According to LC-ωPBE-D3(BJ)/SMD//B3LYP-D4, the aqueous cleavage of the Si-N bond of SiF3-N(CH3)SiH3 (a cluster model of SiCN) by HF (3 further explicit waters, etchant at 1 mol/L, associative path) (remark: this method missed its lab check) has a ΔG of the reactant complex vs. separated reactants (25 °C) of 31.6 kJ/mol, a Gibbs energy of activation for TS1 measured from the separated reactants (Si-F formation and H transfer, 25 °C) of 35.8 kJ/mol, a free-energy difference at 25 °C (first intermediate, an adduct, minus separated reactants) of 8.5 kJ/mol, a Gibbs free energy of the second intermediate (adduct) relative to the separated reactants at 25 °C of -25.2 kJ/mol, a Gibbs free energy of TS3 (Si-O bond formation) relative to the separated reactants at 25 °C of -10.8 kJ/mol and a Gibbs free energy of the third intermediate (adduct) relative to the separated reactants at 25 °C of -53.1 kJ/mol. According to DFT (PBEsol), the band of the C-C stretch of CH3 bonded to C (2 modes per cell) at the reacting site after the step ZnEt2 → ZnEt* + Et* on clean Mo(110) surface (in-plane cell area of 1.1 nm²) (remark: such values missed their lab check in r2SCAN+rVV10; the product may have lower forms) has an intensity-weighted mean harmonic frequency of 999 cm⁻¹. At the BEEF-vdW on rev-vdW-DF2 geometries level, an ordered monolayer of the carboxylic acid C12H24O3 (R-COOH → RCOO* + ½ H2, R = 11-hydroxyundecyl) on bare Rh(111) surface (remark: this kind of calculation missed its lab check) shows a surface coverage that minimizes the energy per molecule (out of 4.02, 4.6 and 5.36) of 4.02 molecules/nm². According to hybrid DFT (HSE06), the Al-As pair (Al_{Si}–As_{Si}) in α-quartz SiO2 [P3_221, trigonal] (most favourable atomic arrangement for each defect charge) (remark: the supercell may bias an open shell's anisotropy; not checked against measurements) has a change in formation energy per unit tensile biaxial strain in the (001) plane for charge state +1 with the Fermi level at the valence band maximum of 1 meV/%, a rate of change of the formation energy with uniaxial-stress tensile strain along [100], q = +1, Fermi energy at the valence band edge, lowest value over orientations of -8 meV/% and a maximum strain derivative of the defect formation energy over orientations, uniaxial tension along [100], charge state +1, Fermi level at the VBM of 11 meV/%. According to hybrid DFT (HSE06), the B-vacancy pair (B_{Si}–Va_{Si}) in 4H-SiC (most favourable atomic arrangement for each defect charge) (remark: the spin is unsure; not checked against measurements) has a ΔV_rel (q = -1, EF = EV) of -2.8 Å3, a ΔV_rel (q = -1, EF = EC) of -3.2 Å3, a change in formation energy per unit tensile biaxial strain in the (001) plane for charge state -1 with the Fermi level at the valence band maximum of 98 meV/%, a rate of change of the formation energy with uniaxial-stress tensile strain along [100], q = -1, Fermi energy at the valence band edge, lowest value over orientations of 0 meV/% and a maximum strain derivative of the defect formation energy over orientations, uniaxial tension along [100], charge state -1, Fermi level at the VBM of 65 meV/%. According to DFT (PBEsol), the band of the Al-N stretch of NH2 bonded to Al and Hf (one mode per cell) at the reacting site after the step N-H* + Hf(NMe2)4 → N-Hf(NMe2)3* + HNMe2 on AlN(10-10) with NH2 and H coadsorbed one per site on all first-layer Al and N atoms respectively (in-plane cell area of 0.9 nm²) (remark: the product may have lower forms) has a harmonic normal-mode frequency of 665 cm⁻¹. At the PBE0-D3(BJ)//ωB97X-D3(BJ) level, the gas-phase reaction Ru(dmpd)2 + Si(OH)(NH2)3 → Ru(OSi(NH2)3)(dmpd) + Hdmpd (second reactant: a molecular model of a silanol on nitride; surface modeled: silicon nitride; Hdmpd: 2,4-dimethyl-1,3-pentadiene, dmpd: 2,4-dimethylpentadienyl) (remark: not checked against measurements; the saddle lies below the separated products) shows an enthalpy barrier at 298 K with respect to the free reactants on the singlet potential energy surface of 52.3 kJ/mol. At the HSE06-D3(BJ)//r²SCAN+rVV10 level, the etch step (*Ge)3GeBr + H(g) → (*Ge)2GeHBr + *Ge• (H• breaking the Ge-Ge back bond) on Ge(111) with a single bromine atom chemisorbed on each first-layer germanium atom (simulation cell of 1.25 nm²) (remark: this method missed its lab check on barriers; a lower path may exist; for an etchant aimed at that atom, though a free one may go elsewhere; its electronic state is in doubt; semilocal DFT tends to lower or remove radicals' barriers; the saddle may be that of another motion) shows a reverse barrier of 0.76 eV. At the harmonic transition-state theory on r²SCAN+rVV10//rev-vdW-DF2 level, the surface reaction IrCl(CO)3_ads → Ir(CO)3_ads + Cl_ads on Ir(111) with 5.8 × 10¹⁴ cm⁻² of preadsorbed NH (in-plane cell area 1.03 nm²) (remark: the same calculation in rev-vdW-DF2 missed its lab check on clean surfaces' barriers; a bond is so stretched that an adsorbate may be little more than its pieces; the layer rearranges into a higher form than its reference, and a lower one may exist; the saddle has no imaginary mode on a rigid slab; may be too fast, as any rise to the separated fragments isn't counted) shows a base-10 logarithm of the forward reaction rate constant in s⁻¹ at 200 °C of 8.6, a base-10 logarithm of the forward reaction rate constant in s⁻¹ at 300 °C of 9.3 and a base-10 logarithm of the forward reaction rate constant in s⁻¹ at 400 °C of 9.8. According to r²SCAN+rVV10, a Si atom (in Cl2HSi; bonded to H and 2 Cl, and to O of the surface) of reacted SiHCl3 (split into Cl2HSi (on O) and Cl (on Zn)) on (0001)-oriented wurtzite-phase ZnO, surface-hydroxylated to 5.6 bridging OH groups/nm² (surface concentration Γ = 0.92 nm⁻²) (remark: the slab has an unscreened polarization field; other products may be lower) has a silicon–hydrogen bond length of 1.48 Å, a distance from Si to its nearest bonded Cl neighbour of 2.04 Å, a distance from Si to its farthest bonded Cl neighbor of 2.11 Å, a r(Si_ads–O_surf) of 1.57 Å and a perpendicular height above the outermost heavy atom of the adsorbate-free substrate of 1.8 Å. According to r²SCAN ΔSCF on r²SCAN+rVV10 geometries, a surface O atom (bonded to 3 Hf; 3.9 Å below the adsorbate-free surface's top heavy atom) beside intact adsorbed NbCl5 on amorphous HfO2 with 6.7 OH per nm² (coverage 0.84 per nm²) (remark: its lab check passed, but had no case like this; one small patch, and a learned potential made the glass; a bond of the surface opens) has an EB(O 1s) (adsorbate-free surface E_vac = 0, calibrated to one experimental line) of 534.18 eV, a binding energy offset of the oxygen 1s photoemission peak from the substrate's own peak of -0.16 eV, an initial-state O 1s chemical shift referenced to the substrate signal of -0.22 eV and a final-state relaxation term in BE(O 1s) − BE(substrate O 1s) of 0.06 eV. According to DFT (PBEsol), the band of the bend of OH bonded to Si (4 modes per cell) at the reacting site after the step O-H* + SiMe3(NMe2) → O-SiMe3* + HNMe2 on OH-terminated Si(111) (one OH per surface Si atom) (in-plane cell area of 1.2 nm²) (remark: not checked against measurements; an idealized termination; the product may have lower forms) has an integrated IR absorption intensity per cell, polarised along the surface normal of 83 km/mol. At the r²SCAN+rVV10 level, rock salt GaN with Li on 8.33% of the cation sites and Ta on 8.33% of the cation sites (stress-free, one quasi-random Ga40Li4Ta4N48 cell) (remark: this method missed its lab check) shows an energy relative to the wurtzite phase of 534.2 meV per formula unit. According to optB88-vdW//rev-vdW-DF2, the reaction N2O* → NO* + N* on Ru(0001) precovered with 4.9 C2H5 per nm² (1.02 nm² cell) (remark: the same calculation in rev-vdW-DF2 missed its lab check on clean surfaces' barriers; the layer has a lower arrangement that the search missed; the layer rearranges into a higher form than its reference, and a lower one may exist; the search may have missed a lower arrangement of the layer; any barrier to entering the layer is left out) has an apparent activation energy relative to the gas-phase reactant of -1.20 eV. At the r²SCAN ΔSCF on r²SCAN+rVV10 geometries level, a surface Pt atom (bonded to H and 9 Pt, and to Si of the adsorbate; 0.2 Å above the adsorbate-free surface's top heavy atom; one of 2 alike) beside reacted SiH2Cl2 (split into Cl2Si (on Pt) and 2 × H (on Pt)) on clean Pt(111) surface (surface concentration Γ = 0.94 nm⁻²) (remark: its lab check passed, but had no case like this; other products may be lower) shows a binding energy of the Pt 4f7/2 photoemission line (zero at the Fermi level, calibrated using one measured line) of 71.72 eV, a binding energy offset of the platinum 4f7/2 photoemission peak from the substrate's own peak of 0.66 eV, an initial-state Pt 4f7/2 chemical shift referenced to the substrate signal of 0.12 eV and a final-state relaxation term in BE(Pt 4f7/2) − BE(substrate Pt 4f7/2) of 0.54 eV. According to HSE06 on r²SCAN+rVV10 geometries, antipolar o-Hf0.5Zr0.5O2 (Pbca) doped with 3.12 cat.% Sc and with H on 1.56% of the anion sites (σ = 0, single SQS configuration, Zr16Hf15ScO63H) (remark: not checked against measurements) has a total energy difference with respect to the polar Pca2_1 polymorph of -7.2 meV per formula unit. At the hybrid DFT (HSE06) level, an O vacancy with added N near the interface of orthorhombic Hf0.5Zr0.5O2(100) on amorphous Al2O3 (0.0 Å into the amorphous Al2O3 from interface 1) (remark: one site in one model; a lower structure may be missing; includes a wider rearrangement of the stack; its depth differs with its charge; not checked against measurements) shows a binding energy (positive if bound) relative to a free N atom (Fermi level at the VBM of orthorhombic Hf0.5Zr0.5O2) of 6.14 eV. According to r²SCAN + harmonic transition-state theory, diffusion of interstitial He in cubic AlNi3 [Pm-3m, cubic] (remark: not checked against measurements; run without spin, though r2SCAN would give the crystal moments; most of the impurity would be trapped at vacancies, so a measured diffusivity would be lower) has a log10 diffusivity (m²/s, T = 100 °C) of -15.2, a log10 diffusivity (m²/s, T = 400 °C) of -11.0, a log10 diffusivity (m²/s, T = 800 °C) of -9.0, a diffusion activation energy Q (from the slope of the Arrhenius plot at 400 °C) of 0.70 eV and a log₁₀[D₀/(m² s⁻¹)] at 400 °C of -5.8. At the vdW-DF2 level, pyridine on the bare TiC(100) surface (adsorbed without dissociation, 0.82/nm²) shows a shortest bond from adsorbate N to surface Ti of 2.43 Å. According to RPBE//rev-vdW-DF2, SiCl4(ad) → SiCl3(ad) + Cl(ad) on RuSi(110) (CsCl prototype, Ru/Si-terminated) with Ru precoverage 16.5 nm⁻² (in-plane cell area 0.97 nm²) (remark: the program warned about an electronic state; the saddle is mainly another motion than the bond's breaking; DFT didn't follow the whole path; further bonds break past the saddle; the reactant is unbound in this method, so this means little) has a forward activation barrier from the adsorbed reactant of 0.15 eV. At the BEEF-vdW + harmonic transition-state theory on rescaled rev-vdW-DF2 geometries and vibrations level, outward diffusion of H at the Si-terminated MnP-type RhSi(011) surface (axes b < a < c, the most weakly bound atom of an adsorbed layer of 10.1 H atoms/nm² (8 per cell), with the others left on the surface, from its most stable site up to 2.15 Å deep to that on the surface, no tunneling) (remark: not checked against measurements) shows a log10 of the rate coefficient in 1/s at 200 °C of 11.7, a log10 of the rate coefficient in 1/s at 300 °C of 12.0 and a log10 of the rate coefficient in 1/s at 400 °C of 12.1. At the HISS level, oxygen-vacancy–sulfur complex near the interface of an amorphous SiO2 film on amorphous InGaZnO4 (distance from interface 1 into the amorphous SiO2: 1.6 Å) (remark: one site in one model; the same calculation in HSE06 missed its lab check) shows an ε(+2/0) − E_VBM, a-InGaZnO4 of 1.48 eV. At the HSE06 on r²SCAN geometries level, an O atom (bonded to 2 In and 2 Ga; 3.02 Å from the defect) at an O vacancy (charge 0; the missing O was bonded to 2 Ga and 1 Zn; nearest metals Ga at 1.5 Å, Ga at 1.5 Å, Zn at 2.0 Å, Ga at 2.9 Å and Zn at 3.5 Å) in amorphous phase of In-Ga-Zn-O with 1:3:2 cation stoichiometry (remark: such values missed their lab check; a learned potential made the glass) shows an electric quadrupole coupling constant C_Q of the O-17 nucleus of -3.81 MHz. According to DFT (PBEsol), the (322) surface of cubic W [Im-3m, cubic] (unreconstructed (211) vicinal) (remark: not checked against measurements) has a surface formation energy of 3.94 J m⁻². Experimentally, W (Im-3m) has a mean surface energy of 2.9 J/m². At the RPBE on rescaled r²SCAN geometries level, H trapped at a vacancy of W in tetragonal WSi2 [I4/mmm, tetragonal] (hydrogen with 1 Si in its first coordination shell) (remark: not checked against measurements) shows an Eb of interstitial H to the vacancy (no ZPE, Eb > 0 for attraction) of 0.68 eV and a vacancy trap binding energy for the hydrogen interstitial (attraction positive, r2SCAN ZPVE included) of 0.72 eV. According to r²SCAN-D4//ωB97X-D3(BJ), the gas-phase abstraction reaction of CrO2Cl2 with CH3 to give CrO2Cl and CH3Cl (remark: the same calculation in ωB97M-V missed its lab check on transition metals' reaction enthalpies) has an enthalpy change from reactants to products at 298 K of -7.2 kJ/mol. At the rev-vdW-DF2 level, the reaction MoF6* → MoF5* + F* on Si-terminated tetragonal MoSi2(112) precovered with 6.5 CH3 per nm² (1.24 nm² cell) (remark: this method missed its lab check on clean surfaces' barriers; the layer has a lower arrangement that the search missed; the saddle has no imaginary mode on a rigid slab; the surface itself rearranges; the layer rearranges into a higher form than its reference, and a lower one may exist; may include a further rebuilding of the surface; the saddle is mainly another motion than the bond's breaking; the clean surface's value is doubtful) shows an ETS(covered) − ETS(clean), both relative to the gas phase of 1.80 eV. At the LDA + Kubo-Greenwood on PBEsol geometries level, randomly placed S atoms on Al sites in cubic AlNi [Pm-3m, cubic] (6.1 defects per 100 lattice sites, i.e. 12% of the Al sublattice, static lattice, directionally averaged) (remark: many defects may have changed form on relaxing; not fully relaxed) shows a ρ0 of 53.6 uOhm cm and a specific residual resistivity of the defects ρ0/c of 8.7 μΩ cm per % of sites. According to DFT (r2SCAN), an In atom (bonded to 5 O and 1 H; to 6 O without the defect; 2.17 Å from the defect) at an O vacancy holding two H (charge +2; as one H on metal and a hydroxyl; the missing O was bonded to 3 In and 1 Ga; nearest metals Ga at 2.0 Å, In at 2.1 Å, In at 2.2 Å, In at 2.4 Å and In at 3.6 Å) in amorphous In-Ga oxide (In:Ga = 3:1) (remark: such values missed their lab check, which had only other elements; a learned potential made the glass) has a C_Q(¹¹⁵In) of 215 MHz and a η (EFG) of 0.51. According to HSE06 on r²SCAN+rVV10 geometries, B3-type AlN with cation-site occupancies of 12.5% Zn and 4.17% W (σ = 0, single SQS configuration, Al40Zn6W2N48) (remark: not checked against measurements) has a valence band offset relative to the wurtzite phase (anion-aligned) of 0.05 eV and a conduction band minimum relative to that of the wurtzite phase, anion-aligned of -0.08 eV. According to r²SCAN+rVV10, one N2 molecule in As2Se3 in the amorphous state (at the transition state in the bottleneck of one simulation cell, centered 2.36 Å from the nearest atom of the unperturbed glass, shortest contact N···Se 2.76 Å) (remark: a learned potential made the glass; one of the path's saddles is unconfirmed, so the barrier may be too low; a lower path may be missing) has a rigid-host harmonic ω_max of the guest of 2400 cm⁻¹, a 2nd highest harmonic frequency of the guest (host atoms fixed) of 250 cm⁻¹, an ω_harm of the guest (3rd highest mode, fixed host) of 210 cm⁻¹, a 4th highest harmonic frequency of the guest (host atoms fixed) of 130 cm⁻¹ and a 5th highest harmonic frequency of the guest (host atoms fixed) of 120 cm⁻¹. At the LDA on r²SCAN+rVV10 geometries level, a ferroelectric o-phase (Pca21) HfO2 (001) layer between two grounded Ti-terminated TiN (111) contacts (8 cation planes thick, rock-salt TiN strained to fit the film, abrupt single-domain model, polarization counted from cubic fluorite, with 1 O removed for each outermost cation at its top interface, polarized away from the top interface) (remark: not checked against measurements) shows an out-of-plane electric field E_film (negative if opposed to the polarization P) of 0.1 MV/cm.